Calculated properties

* Ga dangling bond (backed by three As) with added F near the interface of Al2O3 on In0.5Ga0.5As(110), 0.8 Å into the In0.5Ga0.5As from interface 2, the lower (110) face of In0.5Ga0.5As against Al2O3: HSE (remark: one site in one model; shallow levels aren't counted; a lower structure may be missing; a nearby site is lower; a lower state of another sort isn't counted) charge state with the lowest formation energy at every Fermi level in the In0.5Ga0.5As gap 0.00 e